Calculated properties

- 4H-SiC, S incorporated on the Si sublattice (S(Si)), 4H polytype, charge -1, spin 1/2, on the quasi-cubic site of Si, about Cs symmetry, nucleus: S with 3 C at 1.87 to 1.92 Å, part of the defect, 1.91 Å from the atom with the most spin: HSE06 (remark: the isotropic part lacks core polarization) sulfur-33 hyperfine interaction principal value closest to zero 694 MHz, ³³S principal hyperfine coupling constant of intermediate magnitude 700 MHz, sulfur-33 hyperfine interaction principal value of greatest magnitude 729 MHz